Calculated properties

Y-Sc-Ni compound YSc₃Ni₈ in P3m1, trigonal by r²SCAN → CIE 1976 lightness 83, a* (CIELAB colour) -3, b* (CIELAB color) 3, chroma C* 4
V6PtSn in Pm-3 by r²SCAN → CIE 1976 lightness 83, a* (CIELAB colour) 0.00, b* (CIELAB color) 2, chroma C* 2
AgNi₂Te₃ (silver nickel telluride) in P3̄m1, trigonal by r²SCAN → CIE 1976 lightness 80, a* (CIELAB colour) -2, b* (CIELAB color) 5, chroma C* 6
Zr-Rh-Sn compound Zr₂Rh₂Sn in P4/mbm, tetragonal by r²SCAN → CIE 1976 lightness 78, a* (CIELAB colour) 0.00, b* (CIELAB color) 3, chroma C* 3
CaRhAs2 in I4/mmm by r²SCAN → CIE 1976 lightness 76, a* (CIELAB colour) -1, b* (CIELAB color) -1, chroma C* 2
YNi₄B₂ (yttrium nickel boride) in P4₂/mnm, tetragonal by r²SCAN → CIE 1976 lightness 81, a* (CIELAB colour) 2, b* (CIELAB color) 1, chroma C* 2
Ni-Zr-Ga compound Ni₂ZrGa in P6₃/mmc, hexagonal by r²SCAN → CIE 1976 lightness 73, a* (CIELAB colour) -2, b* (CIELAB color) -5, chroma C* 5
YbMn₂Ge₂ (ytterbium manganese germanide) in I4/mmm, tetragonal by r²SCAN → CIE 1976 lightness 77, a* (CIELAB colour) -6, b* (CIELAB color) 5, chroma C* 8
Ba-Ca-La-In compound BaCaLa₂In₄ in R3̄m, rhombohedral by r²SCAN → CIE 1976 lightness 85, a* (CIELAB colour) -3, b* (CIELAB color) 7, chroma C* 8
Zr-Cu-Zn compound ZrCuZn₃ in P2₁/m, monoclinic by r²SCAN → CIE 1976 lightness 76, a* (CIELAB colour) 3, b* (CIELAB color) 3, chroma C* 4
Ba₂IrSi (barium iridium silicide) in R3m, rhombohedral by r2SCAN+rVV10 → CIE 1976 lightness 73, a* (CIELAB colour) 0.00, b* (CIELAB color) 5, chroma C* 5
TaNiIr in Cmcm by r²SCAN → CIE 1976 lightness 77, a* (CIELAB colour) 2, b* (CIELAB color) -1, chroma C* 2
BaAg2Al5 in Immm by r²SCAN → CIE 1976 lightness 84, a* (CIELAB colour) -2, b* (CIELAB color) 1, chroma C* 2
Sc-Mg-Pt-Ga compound ScMgPt₂Ga₄ in Amm2, orthorhombic by r²SCAN → CIE 1976 lightness 79, a* (CIELAB colour) 0.00, b* (CIELAB color) 1, chroma C* 1
NpIr2B2C in I4/mmm by r²SCAN → CIE 1976 lightness 75, a* (CIELAB colour) 2, b* (CIELAB color) -2, chroma C* 3
In₂GaF₈ (indium gallium fluoride) in C2/m, monoclinic by r²SCAN → CIE 1976 lightness 41, a* (CIELAB colour) 37, b* (CIELAB color) 45, chroma C* 58
La₃NiGa₃Ge₂ (lanthanum nickel gallium germanide) in P6̄2m, hexagonal by r²SCAN → CIE 1976 lightness 78, a* (CIELAB colour) 4, b* (CIELAB color) -1, chroma C* 5
Sr-Pt-Ag compound SrPtAg in P2₁/c, monoclinic by r²SCAN → CIE 1976 lightness 72, a* (CIELAB colour) 0.00, b* (CIELAB color) 2, chroma C* 2
Hf-Pd-In compound Hf₃Pd₄In₂ in P3̄m1, trigonal by r²SCAN → CIE 1976 lightness 73, a* (CIELAB colour) 4, b* (CIELAB color) 3, chroma C* 5
MgPd₅Sb (magnesium palladium antimonide) in P4/mmm, tetragonal by r²SCAN → CIE 1976 lightness 82, a* (CIELAB colour) 1, b* (CIELAB color) 0.00, chroma C* 1
Mg-Zn compound Mg₅Zn₄ in C2/m, monoclinic by r²SCAN → CIE 1976 lightness 92, a* (CIELAB colour) -1, b* (CIELAB color) -2, chroma C* 2
Hf-Co-Ir compound Hf₃Co₂Ir in Cmmm, orthorhombic by r²SCAN → CIE 1976 lightness 72, a* (CIELAB colour) 1, b* (CIELAB color) -4, chroma C* 4
Ho₃AlC (holmium aluminum carbide) in Pm3̄m, cubic by r²SCAN → CIE 1976 lightness 74, a* (CIELAB colour) 1, b* (CIELAB color) -6, chroma C* 6
Ba-Cu-Zn compound BaCuZn in P6̄m2, hexagonal by r²SCAN → CIE 1976 lightness 84, a* (CIELAB colour) -1, b* (CIELAB color) 9, chroma C* 9
Ca-Ag-Ga compound Ca₄Ag₂Ga in R3̄m, rhombohedral by r²SCAN → CIE 1976 lightness 85, a* (CIELAB colour) 0.00, b* (CIELAB color) 19, chroma C* 19
Mg-Zn-Al compound Mg₂ZnAl₂ in P4/mbm, tetragonal by r²SCAN → CIE 1976 lightness 91, a* (CIELAB colour) 0.00, b* (CIELAB color) 0.00, chroma C* 0.00
MgTiPdAu in F-43m by r²SCAN → CIE 1976 lightness 73, a* (CIELAB colour) 9, b* (CIELAB color) -3, chroma C* 9
HfZrPt in Fmmm by r²SCAN → CIE 1976 lightness 80, a* (CIELAB colour) 1, b* (CIELAB color) 5, chroma C* 5
AgCuS₂ (silver copper sulfide) in Pmmm, orthorhombic by r²SCAN → CIE 1976 lightness 63, a* (CIELAB colour) 3, b* (CIELAB color) 10, chroma C* 11
Li₂Pt₃B (lithium platinum boride) in P4₃32, cubic by r²SCAN → CIE 1976 lightness 81, a* (CIELAB colour) -2, b* (CIELAB color) 3, chroma C* 3
K₃Ga₂Sb₂ (potassium gallium antimonide) in Immm, orthorhombic by r2SCAN+rVV10 → CIE 1976 lightness 62, a* (CIELAB colour) 1, b* (CIELAB color) -1, chroma C* 2
Sr2PtGe3 in Fmmm by r²SCAN → CIE 1976 lightness 70, a* (CIELAB colour) -4, b* (CIELAB color) 0.00, chroma C* 4